With r2SCAN+rVV10, we obtain for a ZnSiAs2(100) (I-42d)/ZnGeP2(100) (I-42d) heterostructure, coincidence cell 3 (remark: not checked against measurements) a valence band offset Ev(ZnSiAs2) − Ev(ZnGeP2) of 0.21 eV and a conduction band offset Ec(ZnSiAs2) − Ec(ZnGeP2) of 0.14 eV.

Calculations on a PbS(100) (Fm-3m)/LaSF(001) (P4/nmm) heterostructure with r2SCAN+rVV10 with HSE06 band edges yield a valence band offset Ev(PbS) − Ev(LaSF) of 1.72 eV.

Calculations on a CaGeN2(001) (I-42d)/MgAl2O4(100) (Fd-3m) heterostructure with r2SCAN+rVV10 with HSE06 band edges yield a valence band offset Ev(CaGeN2) − Ev(MgAl2O4) of 2.06 eV and a conduction band offset Ec(CaGeN2) − Ec(MgAl2O4) of -1.20 eV.

Calculations on I-42d AgInS2(110) on P-4m2 InGaP2(112) [zincblende (110)], fit 2 with r2SCAN+rVV10 with dielectric-dependent hybrid r2SCAN band edges (remark: not checked against measurements) yield a valence band offset Ev(AgInS2) − Ev(InGaP2) of -0.60 eV and a conduction band offset Ec(AgInS2) − Ec(InGaP2) of -0.74 eV.

Calculations on a CdSe(10-10) (P63mc)/SnS2(0001) (P-3m1) heterostructure with r2SCAN+rVV10 with HSE06 band edges yield a valence band offset Ev(CdSe) − Ev(SnS2) of 1.13 eV and a conduction band offset Ec(CdSe) − Ec(SnS2) of 0.30 eV.

Calculations on an In2O3(110) (Ia-3)/BeTe(110) (F-43m) heterostructure with r2SCAN+rVV10 with HSE06 band edges yield a valence band offset Ev(In2O3) − Ev(BeTe) of -2.95 eV and a conduction band offset Ec(In2O3) − Ec(BeTe) of -2.73 eV.

Calculations on Pnma SrCaGe(001) on P41212 SiO2(101) with r2SCAN+rVV10 with HSE06 band edges yield a valence band offset Ev(SrCaGe) − Ev(SiO2) of 5.25 eV and a conduction band offset Ec(SrCaGe) − Ec(SiO2) of -1.45 eV.

Calculations on a PrNbO4(110) (C2/c)/CdO(100) (Fm-3m) heterostructure with r2SCAN+rVV10 with HSE06 band edges (remark: 4f levels left out) yield a valence band offset Ev(PrNbO4) − Ev(CdO) of -0.86 eV and a conduction band offset Ec(PrNbO4) − Ec(CdO) of 3.50 eV.

With r2SCAN+rVV10 with HSE06 band edges, we obtain for an ErNiSb(100) (F-43m)/LaOF(001) (P4/nmm) heterostructure (remark: 4f levels left out) a valence band offset Ev(ErNiSb) − Ev(LaOF) of 4.07 eV and a conduction band offset Ec(ErNiSb) − Ec(LaOF) of -1.93 eV.

With r2SCAN+rVV10 with HSE06 band edges, we obtain for a RbO(001) (Immm)/PdSe2(001) (Pbca) heterostructure a valence band offset Ev(RbO) − Ev(PdSe2) of -0.47 eV.

With r2SCAN+rVV10 with HSE06 band edges, we obtain for a HfZrO4(10-2) (P21) [ferroelectric hafnia (210)]/AlGaN2(100) (Pmc21) [wurtzite (11-20)] heterostructure a valence band offset Ev(HfZrO4) − Ev(AlGaN2) of -1.27 eV and a conduction band offset Ec(HfZrO4) − Ec(AlGaN2) of 0.07 eV.

Calculations on a Te2O5(001) (P21)/NiWO4(120) (P2/c) heterostructure with r2SCAN+rVV10 with HSE06 band edges yield a valence band offset Ev(Te2O5) − Ev(NiWO4) of -0.53 eV and a conduction band offset Ec(Te2O5) − Ec(NiWO4) of -1.08 eV.

With r2SCAN+rVV10 with HSE06 band edges, we obtain for R-3m NiBr2(0001) on Fm-3m Mg2Si(110) a valence band offset Ev(NiBr2) − Ev(Mg2Si) of -2.16 eV and a conduction band offset Ec(NiBr2) − Ec(Mg2Si) of 0.58 eV.

With r2SCAN+rVV10 with HSE06 band edges, we obtain for a Na3OCl(110) (Pm-3m)/ZrO2(100) (P42/nmc) heterostructure a valence band offset Ev(Na3OCl) − Ev(ZrO2) of -0.26 eV and a conduction band offset Ec(Na3OCl) − Ec(ZrO2) of -2.29 eV.

Calculations on an In4Sn3O12(001) (P-1)/SrH2(100) (Pnma) heterostructure with r2SCAN+rVV10 with HSE06 band edges yield a valence band offset Ev(In4Sn3O12) − Ev(SrH2) of -1.91 eV and a conduction band offset Ec(In4Sn3O12) − Ec(SrH2) of -3.34 eV.

Calculations on a La2Zr2O7(110) (Fd-3m)/CdZnTe2(100) (P-4m2) [zincblende (110)] heterostructure with r2SCAN+rVV10 with HSE06 band edges yield a valence band offset Ev(La2Zr2O7) − Ev(CdZnTe2) of -2.48 eV and a conduction band offset Ec(La2Zr2O7) − Ec(CdZnTe2) of 1.53 eV.

With r2SCAN+rVV10 with HSE06 band edges, we obtain for a Cu2MgSiS4(010) (Pmn21)/BaSe3(100) (P-421m) heterostructure a valence band offset Ev(Cu2MgSiS4) − Ev(BaSe3) of 0.10 eV and a conduction band offset Ec(Cu2MgSiS4) − Ec(BaSe3) of 1.35 eV.

With r2SCAN+rVV10 with HSE06 band edges, we obtain for a CuInS2(110) (I-42d)/GaP(110) (F-43m) heterostructure a valence band offset Ev(CuInS2) − Ev(GaP) of -0.08 eV.

Calculations on an InSe(0001) (P63/mmc)/KNdS2(0001) (R-3m) heterostructure with r2SCAN+rVV10 with HSE06 band edges (remark: 4f levels left out) yield a valence band offset Ev(InSe) − Ev(KNdS2) of -0.90 eV and a conduction band offset Ec(InSe) − Ec(KNdS2) of -2.85 eV.

With r2SCAN+rVV10 with HSE06 band edges, we obtain for a Mg2Si(111) (Fm-3m)/Cu2MgSiSe4(010) (Pmn21) heterostructure a valence band offset Ev(Mg2Si) − Ev(Cu2MgSiSe4) of 1.06 eV and a conduction band offset Ec(Mg2Si) − Ec(Cu2MgSiSe4) of -0.52 eV.

Calculations on a Cu2O(110) (Pn-3m)/KCl(110) (Fm-3m) heterostructure with r2SCAN+rVV10 with HSE06 band edges yield a valence band offset Ev(Cu2O) − Ev(KCl) of 3.69 eV and a conduction band offset Ec(Cu2O) − Ec(KCl) of -0.95 eV.

Calculations on P-4m2 HgCdTe2(112) [zincblende (110)] on P-4m2 CdZnTe2(112) [zincblende (110)], fit 4 with HSE06 (remark: not checked against measurements) yield a valence band offset Ev(HgCdTe2) − Ev(CdZnTe2) of 0.15 eV and a conduction band offset Ec(HgCdTe2) − Ec(CdZnTe2) of -0.93 eV.

With r2SCAN+rVV10 with HSE06 band edges, we obtain for an AlAs(110) (F-43m)/ZnSiAs2(110) (I-42d) heterostructure, coincidence cell 3 (remark: this method missed its lab check) a valence band offset Ev(AlAs) − Ev(ZnSiAs2) of -0.35 eV and a conduction band offset Ec(AlAs) − Ec(ZnSiAs2) of -0.06 eV.

With HSE06, we obtain for a MgSiAs2(110) (I-42d)/CuGaSe2(110) (I-42d) heterostructure (remark: this method missed its lab check) a valence band offset Ev(MgSiAs2) − Ev(CuGaSe2) of -0.20 eV and a conduction band offset Ec(MgSiAs2) − Ec(CuGaSe2) of 0.18 eV.